Computed values

formula & space group & system & functional & remark & result \\
\hline
La$_{5}$Si$_{2}$BO$_{13}$(010) slab & Pm, No. 6 & terminated by half a layer of La, with 2 O beneath, from the bulk band edges & DFT-HSE06 & - & valence band maximum below the vacuum level 5.1 eV \\
Lu6Ge4O17 & P2/c & - & DFT-r2SCAN & - & energy above the hull (EAH) 14 meV/atom; E$_{coh}$ 6.34 eV/atom; density 7.31 g cm⁻³ \\
CaZrSi$_{2}$O$_{7}$ & C2, No. 5 & Tm-on-Ca substitution & r²SCAN with HSE06 band edges & further charges may be stable; 4f levels left out & donor level (+1/0) above E$_{v}$ 5.10 eV; donor level (+1/0) below E$_{c}$ 1.50 eV \\
La2Si2O7 & P1 & Al on Si's site, site 1a at 0.58 0.44 0.36 & r²SCAN with HSE06 band edges & - & FWHM at 300 K of the luminescence from electron capture by a centre of charge 0 0.73 eV \\